Calculated properties

The reaction Hf(NMe2)4 → C8H23HfN4* + H* (by C-H scission; Hf(NMe2)4 = tetrakis(dimethylamido)hafnium) at a full inhibitor layer of 3-hexyne (bound by hexyne → C6H9* + ½ H2; 3.3 per nm²), less one molecule per cell, on bare Mo(110) (1.54 nm² cell, gas at 10 Pa) was studied in transition-state theory on rev-vdW-DF2//r2SCAN+rVV10 (remark: not checked against measurements; with estimated vibrations), where its Arrhenius activation energy of the reaction from the adsorbed state (250 °C) equals 0.50 eV, its log10 of the rate constant of the reaction from the adsorbed state in s⁻¹ (250 °C) equals 4.3, its log10 of the reverse rate constant in s⁻¹ (250 °C) equals 4.4 and its log10 of the reaction probability per collision (250 °C) equals -9.0. The reaction [C2H3O2]* + HfCp2Cl2 → Cl* + [C2H3O2]Hf(C5H5)2Cl (HfCp2Cl2 = dichlorobis(cyclopentadienyl)hafnium) at a full inhibitor layer of acetic acid (bound by AcOH + OH* → C2H3O2* + H2O; 3.4 per nm²) on a-SiO2 (4.1 OH/nm²) (1.45 nm² cell, gas at 10 Pa) was studied in transition-state theory on ωB97M-V//r2SCAN+rVV10 (remark: not checked against measurements; a spectator ligand has slipped on or left its metal; from a constrained structure, not a true saddle; one patch of a glass that a learned potential made; the slab has a lower form; with estimated vibrations), where its Arrhenius activation energy of the reaction from the adsorbed state (250 °C) equals 2.28 eV, its log10 of the rate constant of the reaction from the adsorbed state in s⁻¹ (250 °C) equals -11.4, its log10 of the reverse rate constant in s⁻¹ (250 °C) equals 2.5 and its log10 of the reaction probability per collision (250 °C) equals -20.0.